crystal, symmetry, case, functional, remark, result
diamond cubic Si, Fd-3m, "As on Si's site next to Pt on Si's site, charge -1, spin 1, about C3v symmetry, nucleus: Pt with 3 Si at 2.31 Å and 1 As at 2.42 Å, part of the defect and with the most spin", HSE06, the ground state is unsure; sensitive to the k-mesh, atomic spin population (Voronoi partitioning) 0.492 electrons; atomic s spin population ρ_s (PAW sphere) -0.003 electrons; local p-channel spin population (PAW-sphere projection) 0.053 electrons; d contribution to the site's PAW-sphere spin magnetisation 0.155 electrons
alpha-quartz silicon dioxide, -, "As on the Si site neighboring F on the O site, charge -1, spin 1/2, about C1 symmetry, nucleus: Si with 4 O at 1.60 to 1.63 Å, 3.0 Å from the atom with the most spin", PBEsol on HSE06 geometries, this charge is never the stable one, atomic spin population (Voronoi partitioning) 0.003 electrons
4H-silicon carbide, -, "P on the Si site neighboring a Si vacancy, 4H polytype, charge -1, spin 1, on the hexagonal site of Si and the quasi-cubic site of Si, about Cs symmetry, nucleus: Si with 4 C at 1.82 to 1.90 Å, 1.82 Å from the atom with the most spin, mean of 2 alike", PBEsol on HSE06 geometries, -, atomic spin population (Voronoi partitioning) 0.007 electrons
HfO2, Pca21, "interstitial O, charge +1, spin 1/2, about C1 symmetry, nucleus: Hf with 7 O at 2.03 to 2.25 Å, 4.56 Å from the atom with the most spin", PBEsol on HSE06 geometries, this charge is never the stable one; the electron may be partly the host's own, atomic spin population (Voronoi partitioning) 0.003 electrons